Crystal  Space group  Method  Volume [Å³ per atom]
LiGa3  Pm-3m  r2SCAN  16.0